Computed values

Within DFT (LDA), 1T-zirconium ditelluride (P-3m1) (+4.5% [1-100] uniaxial strain) is found to have a minimum optical phonon frequency ω_min at the Γ point (imaginary modes negative) of 102.9 cm⁻¹. monoclinic MnAsS4 (C2/m) was studied in hybrid DFT (HSE06), where its total magnetic moment per atom equals 0.38 Bohr magnetons per atom. Within PET-OMat-S (machine-learned potential), tetragonal Mg4PdTl (I422) is found to have a C44 of 18.17 GPa and a Poisson's ratio (Hill) of 0.389. Within hybrid DFT (HSE06), Zr3TaC4 (Cmmm) is found to have a density of states within about 0.2 eV of the Fermi energy of 0.156 states/eV per atom. Within HISS+SOC, tetragonal W3Cr5 (P4/mmm) is found to have a density of states within about 0.2 eV of the Fermi energy of 0.295 states/eV per atom. rhombohedral ordered VGe0.75Sn0.25 (R3m) was studied in DFT (r2SCAN) (remark: without LO-TO splitting), where its highest-frequency Γ mode without LO–TO splitting equals 308 cm⁻¹. Within DFT-PBEsol, rhombohedral Sc2ZnAl3 (R-3m) is found to have a c-axis resistivity–mean free path product of 9.950 10⁻¹⁶ Ω m², a Poisson's ratio (Hill) of 0.199, a longitudinal sound velocity vl (polycrystalline) of 7.003 km s⁻¹, a speed of sound (shear waves, polycrystal) of 4.292 km s⁻¹ and a Debye temperature from elastic constants of 545.3 K. Within hybrid DFT (HSE06), BaAg2SnS4 (I222) (-1.2% uniaxial strain along [010]) is found to have a calculated Eg^dir of 2.096 eV, a strain-induced change in total energy of 0.251 meV atom⁻¹ and a σ (uniaxial, tension positive) of -0.274 GPa.